Computed values

Calculations on hexagonal NbB₂ (uniaxial [0001] strain of +2%) with LDA yield a lowest optical phonon at the zone centre (negative if imaginary) of 419.0 cm⁻¹.